Calculated properties

r2SCAN meta-GGA run on amorphous In-Zn oxide (In:Zn = 1:2), Zn atom (bonded to 5 O at 1.96 to 2.49 Å), defect-free, quenched sample 3 (remark: such values missed their lab check; a learned potential made the glass) finished: C_Q (e²qQ/h) of ⁶⁷Zn = -11.5 MHz, EFG asymmetry parameter η = 0.67
harmonic transition-state theory on RPBE//rev-vdW-DF2 run on the reaction Al(C2H5)3* → Al(C2H5)2* + C2H5* on Al/Ir-terminated IrAl(110) precovered with 3.9 C2H5 per nm², 1.02 nm² cell (remark: an adsorbed state may be short-lived; it may split as it lands; may be too fast, as any rise to the separated fragments isn't counted; the reactant is unbound in this method, so this means little) finished: log10 of the forward rate coefficient in s⁻¹ at 200 °C = 8.1, log10 of the forward rate coefficient in s⁻¹ at 300 °C = 8.8, log10 of the forward rate coefficient in s⁻¹ at 400 °C = 9.3
DD-PBE0 on HSE06 geometries run on monoclinic ZrO₂, complex formed by an O vacancy defect and a Nb substitutional on Zr, charge -2, spin 1/2, on the O site with 4 Zr at a mean 2.21 Å, about C1 symmetry, nucleus: O with 2 Zr at 1.99 to 2.08 Å and 1 Nb at 2.32 Å, 2.32 Å from the atom with the most spin finished: ¹⁷O Fermi contact term = -9.68 MHz, ¹⁷O anisotropic hfi parameter (A∥ − a)/2 = -1.18 MHz, oxygen-17 quadrupole coupling constant (QCC) = -0.69 MHz, spin density integrated over the atom's Voronoi cell = 0.015 electrons
r2SCAN meta-GGA run on cubic OsAl [Pm-3m], Hf substitutional on Os (remark: not checked against measurements) finished: solution energy of Hf relative to bulk Hf and bulk Os = 0.07 eV
r2SCAN ΔSCF on r2SCAN+rVV10 geometries run on clean (110) surface of molybdenum, F atom (in C4F4; bonded to C; one of 2 alike) of reacted hexafluorobutadiene (split into C4F4 (on Mo) and 2 × F (on Mo)), adsorbed at a surface density of 0.89 × 10¹⁴ per cm² (remark: not checked against measurements; other products may be lower) finished: core-level F 1s binding-energy shift (relative to F bonded to C in gaseous C4F6, a weighted mean over 6 such atoms, after adding the adsorbate-free surface's work function) = -3.56 eV, initial-state part of the F 1s shift (relative to F bonded to C in gaseous C4F6, a weighted mean over 6 such atoms, after adding the adsorbate-free surface's work function) = -0.97 eV, final-state (screening) part of the F 1s shift (relative to F bonded to C in gaseous C4F6, a weighted mean over 6 such atoms, after adding the adsorbate-free surface's work function) = -2.59 eV
LAK with a full core hole on r2SCAN geometries run on a-InGaZnO₄ (low density, 5.24 g/cc), O atom (of a hydroxyl; neighbours Ga at 1.88 Å (which has 4 O), Zn at 2.17 Å (4 O); H at 0.972 Å; 0.97 Å from the defect) at interstitial H (charge +1; as a hydroxyl; nearest metals Ga at 2.4 Å, Zn at 2.7 Å, Zn at 2.9 Å, Zn at 2.9 Å and Ga at 3.1 Å), 1 eV line broadening, absolute energy scale set by the measured peak of ZnO (remark: such values missed their lab check; a learned potential made the glass) finished: oxygen K-edge XAS onset (0.25 Mb cross-section threshold) = 533.43 eV, O K-edge XAS centroid (528–548 eV) = 539.13 eV, position of the only O K-edge absorption peak = 536.7 eV
r2SCAN meta-GGA run on GaN, complex formed by a Mn substitutional on Ga and a Ge substitutional on Ga, spin-polarized, total moment 4 μB at charge state +1 and 5 μB at charge state 0 finished: ΔQ (+1/0) = 1.25 amu^½ Å, maximum displacement of any atom between the q = +1 and q = 0 geometries = 0.15 Å
HSE06 hybrid DFT run on 4H-SiC [P63mc], Mg on Si's site next to vanadium (V, which isn't a vacancy) on Si's site, 4H polytype, charge -2, spin 1/2, on the quasi-cubic site of Si and the quasi-cubic site of Si, about C1 symmetry, nucleus: C with 2 Si at 1.81 to 1.82 Å, 1 V at 1.85 Å and 1 Mg at 2.11 Å, 1.85 Å from the atom with the most spin finished: smallest-magnitude principal component of the carbon-13 HFC tensor = -22.4 MHz, ¹³C hyperfine principal value A_2 (intermediate in magnitude) = -22.5 MHz, principal ¹³C hyperfine coupling constant of largest magnitude = -36.1 MHz, core polarisation term of the ¹³C isotropic HFCC = 8.01 MHz
HSE06 hybrid DFT run on monoclinic Ga₂O₃, Be substitutional on Ga, charge 0, spin 1/2, on the Ga site with 4 O at a mean 1.84 Å, about Cs symmetry, nucleus: O with 1 Be at 1.60 Å and 2 Ga at 1.83 to 1.94 Å, 2.69 Å from the atom with the most spin, mean of 2 alike finished: oxygen-17 hyperfine interaction tensor eigenvalue closest to zero = 0.96 MHz, ¹⁷O A-tensor eigenvalue of intermediate magnitude = 1.10 MHz, oxygen-17 hyperfine interaction tensor eigenvalue farthest from zero = -10.9 MHz, core spin-polarisation contribution to A_iso(¹⁷O) = 3.09 MHz
r2SCAN on r2SCAN+rVV10 geometries run on T-phase (P42/nmc) ZrO₂ (101) film with 6 layers of metal ions and vacuum on both sides, indexed on a 3.6 × 3.6 × 5.2 Å cell, with 2 H2O taken up on each face, doped with 1 La for Zr and 1 interstitial H per 45 Å² cell, dopants in the middle layers (remark: not checked against measurements) finished: doping reaction energy (reactants: H₂O and hexagonal La₂O₃, by-product: monoclinic ZrO₂) = 0.082 eV per La
r2SCAN meta-GGA run on Mg at the Ir(111)/TiN(111) coincidence interface with N-terminated TiN, solute coverage 1 atom per 1.02 nm², 16:13 coincidence cell, 13.9° rotation, TiN strained 0.8% and 0.8% (remark: not checked against measurements; an idealized interface, with no sites tried inside the TiN) finished: min E_seg vs. substitutional solute in bulk Ir (E_seg < 0: segregation favored) = -1.44 eV
rev-vdW-DF2 run on H₂ adsorbed on Si-terminated IrSi(011) (axes b < a < c) with 12.7 F per nm² adsorbed beforehand, lateral cell area: 1.57 nm² (remark: the surface itself rearranges; the layer rearranges into a lower form than its reference; an adsorbed state may be short-lived; the layer has a lower arrangement that the search missed; the search may have missed a lower arrangement of the layer; may include a further rebuilding of the surface; the layer is metastable) finished: H–H bond length in the adsorbate = 0.75 Å
LAK on r2SCAN geometries run on am-In₂O₃, O atom (bonded to 4 In; 2.36 Å from the defect) at an O vacancy (charge 0; the missing O was bonded to 4 In; nearest metals In at 1.7 Å, In at 2.0 Å, In at 2.3 Å, In at 2.7 Å and In at 3.4 Å) (remark: such values missed their lab check; a learned potential made the glass) finished: ¹⁷O quadrupolar coupling constant C_Q = 1.34 MHz
PBE0-D3(BJ)//ωB97X-D3(BJ) run on gas-phase formation of Ge(OCH₃)₄ and H₂ from GeH(OCH₃)₃ and CH₃OH by protonolysis (remark: the same calculation in ωB97M-V missed its lab check on activation energies) finished: Δ‡H at 298 K (singlet PES, referenced to separated reactants) = 124.9 kJ/mol
HSE06 hybrid DFT run on stibnite (Sb₂S₃), F substitutional on S, Wyckoff 4c, CN = 3 (Sb), d_avg = 2.75 Å (remark: a further charge may be stable; this method missed its lab check) finished: highest stable charge q = 1 e, lowest thermodynamically stable charge state = -1 e
HSE06 hybrid DFT run on O vacancy with 2 N in place of 2 O beside it near the interface of monoclinic HfO2(001) on amorphous SiO2, at a depth of 0.2 Å in monoclinic HfO₂ from interface 1 (remark: one site in one model; the defect moves or rebonds away from this site) finished: net spin moment, q = -2 = 0.00 Bohr magnetons
a mean-field microkinetic model on rev-vdW-DF2 (worse than guessing on published processes) run on thermal ALD of NiAl on Al/Ni-terminated NiAl(110) from Ni(CO)4, then Al(CH3)3, doses: 10 Pa for 2 s then 100 Pa for 10 s, with 5 s purges (remark: this model missed its lab check; growth from the precursor alone may be false; the model has no sink for the precursor's carbon, so any that stays limits growth; saturation is unsure, as dense layers rebuild the surface; unlimited, CVD-like growth from an endless supply of gas, off the film's composition, with solid C favoured; not yet steady) finished: net Al GPC at 100 °C = 0.00 atoms/nm², net Ni GPC at 100 °C = 0.29 atoms/nm²
LAK on r2SCAN geometries run on amorphous In-Zn-O with In:Zn = 2:1, In atom (bonded to 5 O; 3.91 Å from the defect) at interstitial H (charge -1; as H on metal; nearest metals Zn at 1.7 Å, In at 1.9 Å, Zn at 2.8 Å, Zn at 3.0 Å and Zn at 3.4 Å) (remark: such values missed their lab check, which had only other elements; a learned potential made the glass; usually not the lowest form at this charge; includes a lasting rearrangement of the glass) finished: ¹¹⁵In NQCC (C_Q) = 244 MHz
HSE06-D3(BJ)//r2SCAN+rVV10 run on clean GaAs(001)-c(4×4)β, strained by +3.0% in its plane, neutral C atom on As's site, lateral cell area of 1.35 nm² (remark: r2SCAN+rVV10 missed its lab check; its electronic state is in doubt; may include the trapping of the dopant's carrier) finished: layer-8-to-layer-4 segregation energy, negative if favored = -0.55 eV
r2SCAN meta-GGA run on orthorhombic Si₂CN₄ [Aea2], W substitutional on Si finished: minimum W–N interatomic distance in charge state +2 = 1.84 Å, off-centre displacement of the W atom at charge +2 = 0.07 Å, minimum W–N interatomic distance in charge state +1 = 1.89 Å, off-centre displacement of the W atom at charge +1 = 0.19 Å, minimum W–N interatomic distance in charge state 0 = 1.92 Å, off-centre displacement of the W atom at charge 0 = 0.29 Å
HSE06 on r2SCAN geometries run on amorphous In-Ga-Zn oxide (In:Ga:Zn = 1:3:6), O atom (bonded to 1 In, 1 Ga and 1 Zn at 1.82 to 2.12 Å) (the lower in coupling of 2 such), defect-free, quenched sample 8 (remark: such values missed their lab check; a learned potential made the glass) finished: ¹⁷O quadrupolar coupling constant C_Q = -4.55 MHz
ωB97X-D3(BJ) run on activated complex in the gas-phase protolytic reaction between Ta(CH₃O)₂I₃ and CH₃OH that yields Ta(CH₃O)₃I₂ and HI, on the singlet surface finished: d(H–I) of the forming bond = 2.04 Å, Mayer bond order of the forming H-I bond = 0.47
LAK with a full core hole on r2SCAN geometries run on amorphous oxide with a metal composition of In:Ga:Zn = 1:1:2, O atom (neighbours Ga at 1.91 Å (which has 4 O), Zn at 1.94 Å (4 O), Zn at 1.99 Å (3 O), Zn at 2.13 Å (4 O); 2.28 Å from the defect) at an O vacancy (charge +2; the missing O was bonded to 1 Ga and 3 Zn; nearest metals Zn at 2.2 Å, Zn at 2.3 Å, Zn at 2.3 Å, Ga at 2.7 Å and Zn at 3.2 Å) (remark: such values missed their lab check; a learned potential made the glass) finished: O K-edge XAS onset shift vs. the same atom in the defect-free structure = -0.14 eV, O K-edge XANES centroid shift (same atom, with defect minus without) = -0.31 eV
HISS run on interstitial carbon close to the interface of Al₂O₃ with the (0001) face of 4H-SiC, depth 4.4 Å in a-Al₂O₃ from interface 2 with the C face (000-1) of 4H-SiC, bonding 1Al+2O (charge +2) and 3Al+1O (charge -2) (remark: one site in one model; includes a wider rearrangement of the stack; not converged with the cell's size; the same calculation in HSE06 missed its lab check) finished: effective Hubbard correlation energy U of the defect at charge +1 = -0.94 eV, effective Hubbard correlation energy U of the defect at charge 0 = 0.80 eV